DFT results

crystal  system  method  remark  ferroelectric switching energy barrier [meV per formula unit]  reaction energy of polarization switching, E_final − E_initial, without dopant rearrangement [meV per formula unit]  ferroelectric polarization Ps along c, half of the total reversal 2P_s [μC cm⁻²]
La-doped wurtzite GaN with La on 8.33% of cation sites  (0001) epitaxial film, biaxial strain of +2%, alloy modelled by one Ga44La4N48 SQS, spatially uniform P reversal passing through hexagonal BN-like layers  r²SCAN  not checked against measurements  427.8  1.3  118.4